First-principles data

| compound | symmetry | case | method | remark | result |
|---|---|---|---|---|---|
| hexagonal TaN | P-6m2, No. 187 | free-standing 1.07 nm diameter [0001] nanowire, 24 atoms per repeat, as Ta12N12, 300 K, current along the wire | PBEsol + non-self-consistent spin-orbit coupling on rescaled r²SCAN geometries | not checked against measurements; functionals differ widely on its moments | conductance in the ballistic limit 9.29 G₀; Sharvin conductance per unit cross section G_Sh/A 0.810 ×10¹⁵ S/m²; conductance per unit cross section relative to bulk in the ballistic limit 54.5; σ/σ_bulk (same constant τ) 43.3 |
| tetragonal Al3Ti(101) slab | I4/mmm, No. 139 | outer planes as cut: Ti/Al/Al/Al at depths of 0.0/0.9/1.8/2.6 Å, axes: 3.8 × 3.8 × 8.6 Å | r²SCAN+rVV10//rev-vdW-DF2 | not checked against measurements | E_vac − E_F 3.32 eV |
| cubic Mo | Im-3m, No. 229 | free-standing 3 nm thick (111) film, 33 atomic layers | RPBE on rescaled r²SCAN geometries | - | Fermi-level DOS per atom 0.726 states/(eV atom) |
| SiHCH3 adsorbed on the TiSi2 (131) facet terminated by silicon and titanium (C54 structure, a axis shortest, c axis longest) | - | - | optB88-vdW//rev-vdW-DF2 | the same calculation in rev-vdW-DF2 missed its lab check | reaction energy to form it from the gases CH4, SiH4 and H2 -1.00 eV |